## monoclinic Li4Ni3Sn(PO4)4 in Pm
r2SCAN+U results
remark: without LO-TO splitting
top zone-centre optical mode: 1124 1/cm

## orthorhombic Gd2W3O12 (gadolinium tungstate) in Pbcn
r²SCAN results
remark: without LO-TO splitting
top zone-centre optical mode: 1013 1/cm

## HfZrO4 in P21/c
PBE0 results
remark: without LO-TO splitting
top zone-centre optical mode: 796 1/cm

## tetragonal Zn2HfO4 in P4122
B3LYP results
remark: without LO-TO splitting
top zone-centre optical mode: 678 1/cm

## rhombohedral InSbTe3 in R3m
HSEsol results
remark: without LO-TO splitting
top zone-centre optical mode: 175 1/cm

## RaYInO4 in Pca21
HSE06 results
remark: without LO-TO splitting
top zone-centre optical mode: 658 1/cm

## KNa2BaFeTi3Si4O18 in P1
r2SCAN+U results
remark: without LO-TO splitting
top zone-centre optical mode: 1060 1/cm

## monoclinic HgCd2Te3 in Cc
r²SCAN results
remark: without LO-TO splitting
top zone-centre optical mode: 150 1/cm

## orthorhombic BaAu2SnS4 in C2221
r2SCAN+rVV10 results
remark: without LO-TO splitting
top zone-centre optical mode: 352 1/cm

## Li7W5O16 in Cm
r2SCAN+U+rVV10 results
remark: without LO-TO splitting
top zone-centre optical mode: 901 1/cm

## Ruddlesden–Popper Sr4Ti3O10
r2SCANh results
remark: without LO-TO splitting
top zone-centre optical mode: 751 1/cm

## orthorhombic MgZnSnO4 in Imma
r2SCANh results
remark: without LO-TO splitting
top zone-centre optical mode: 671 1/cm

## In2AsP in P-4m2
HSE06 results
remark: without LO-TO splitting
top zone-centre optical mode: 302 1/cm

## trigonal Tl6TeS2 in P31m
r2SCAN+rVV10 results
remark: without LO-TO splitting
top zone-centre optical mode: 183 1/cm

## monoclinic Mg2GaSbN4 in Pc
r²SCAN results
remark: without LO-TO splitting
top zone-centre optical mode: 726 1/cm

## monoclinic BiRuTe in P21/c
r2SCAN+rVV10 results
remark: without LO-TO splitting
top zone-centre optical mode: 250 1/cm

## calcite-type lutetium orthoborate
HSE06 results
remark: without LO-TO splitting
top zone-centre optical mode: 1269 1/cm

## CoAl3O6 in R3
r²SCAN results
remark: without LO-TO splitting
top zone-centre optical mode: 748 1/cm

## monoclinic Lu2Zr2O7 in C2/m
PBE0 results
remark: without LO-TO splitting
top zone-centre optical mode: 859 1/cm

## Rb2WO4 in C2/m
HSE06 results
remark: without LO-TO splitting
top zone-centre optical mode: 958 1/cm

## Ba3Lu2MoO9 in P-3m1
r²SCAN results
remark: without LO-TO splitting
top zone-centre optical mode: 788 1/cm

## monoclinic Sr2Ge3O8 in C2/m
r2SCAN0 results
remark: without LO-TO splitting
top zone-centre optical mode: 750 1/cm

## triclinic Cu2ZnGeTeS3 in P1
r²SCAN results
remark: without LO-TO splitting
top zone-centre optical mode: 346 1/cm

## RbBiO2 in C2/c
r²SCAN results
remark: without LO-TO splitting
top zone-centre optical mode: 553 1/cm